Simulation summary

In2SnS in I-42d, biaxially strained by +0.75% in the (001) plane / LDA (remark: without LO-TO splitting) / maximum zone-center phonon frequency (no LO-TO splitting): 236 cm-1
Ba2Ni2In in R-3m, 4 GPa / r2SCAN (remark: without LO-TO splitting) / maximum zone-center phonon frequency (no LO-TO splitting): 246 cm-1
rock-salt ScS in Fm-3m / LDA (remark: without LO-TO splitting) / maximum zone-center phonon frequency (no LO-TO splitting): 341 cm-1
Ta3P5 in Cmcm, biaxially strained by -1.5% in the (010) plane / r2SCAN (remark: without LO-TO splitting) / maximum zone-center phonon frequency (no LO-TO splitting): 430 cm-1
Al2AsPSe8 in P1, using the Sc2AsPSe8 cell parameters / SevenNet-0+D3(BJ) (machine-learned potential) (remark: without LO-TO splitting) / maximum zone-center phonon frequency (no LO-TO splitting): 371 cm-1
Ir5Rh3 in P4/mmm / HSE06 (remark: without LO-TO splitting) / maximum zone-center phonon frequency (no LO-TO splitting): 228 cm-1
LiFeF6 in R-3, +3.6% shear strain between [0001] and [11-20] / r2SCAN (remark: without LO-TO splitting) / maximum zone-center phonon frequency (no LO-TO splitting): 680 cm-1
anhydrous copper nitroprusside (FeCuC5N6O), biaxially strained by -2.4% in the (001) plane / r2SCAN (remark: without LO-TO splitting) / maximum zone-center phonon frequency (no LO-TO splitting): 2334 cm-1